formula; space group; experiment; theory; remark; formation energy from the elements [eV per atom]
Fe₅Pb; P4/mmm, no. 123; -; AM05; doubtful: it includes the strain energy of another functional's geometry; 0.33
Ag₂Ir₅; I4/mmm, no. 139; -; PET-OMat-S (machine-learned potential); -; 0.12
Fe₃NbTe₄; P4̄3m, no. 215; -; PET-OMat-S (machine-learned potential); -; -0.02
Sc5HfCu4; P4/mmm; -; DFT-PBEsol; -; -0.20
BrCaO₆Rh; P312, no. 149; -; RPA@r2SCAN; -; -0.82
La₃RhS₂; I4/mmm, no. 139; -; TM; -; -1.65
LaAs; Pm-3m; LaAs (NaCl structure, Fm-3m): formation enthalpy = -73 kcal/mol; RPA@r2SCAN; -; -1.22
SnMo3Se2Te6; P3m1; -; N12; doubtful: it includes the strain energy of another functional's geometry; -0.30
AsSbScY; R3m, no. 160; -; MACE-MPA-0 (machine-learned potential); -; -1.23
AlGa₅N₃Sb₃; Cm, no. 8; -; DFT (LDA); doubtful: it includes the strain energy of another functional's geometry; -0.38
Al₂IrSr₂; C2/m, no. 12; -; DFT-PBEsol; -; -0.37
NiSi₂Ti; P4/mmm, no. 123; -; DFT-PBEsol; -; -0.60
Pt₅Sn₂; P4/mmm, no. 123; -; SG4; -; -0.39
Au₂SbSn; P4/mmm, no. 123; -; PBEsol+D3(BJ); -; -0.12
Al₃Ga₅N₄Sb₄; R3m, no. 160; -; SevenNet-0 (machine-learned potential); -; -0.20
C₃Ga₂Hf₅; R3̄m, no. 166; -; mBEEF; doubtful: it includes the strain energy of another functional's geometry; -0.90
BaGeIn₄Si₂; P4/mmm, no. 123; -; DFT (LDA); -; -0.08
Ni8Al; I4/mmm; -; DFT (r2SCAN); -; -0.16
CaSnSb2O8; Cmmm; -; MACE-MPA-0 (machine-learned potential); -; -1.91
TiSiP; P4/nmm; -; DFT (r2SCAN); -; -0.70
Pb2Hg3Se2Te3; C2/m; -; PET-OMat-S (machine-learned potential); -; -0.18
C₆Ti₅V; C2/m, no. 12; -; DFT-PBEsol; -; -0.84
AgSe₈V₆; R3̄, no. 148; -; DFT (LDA); -; -0.65
Cu₈Zr; I4/mmm, no. 139; -; SevenNet-l3i5 (machine-learned potential); -; 0.00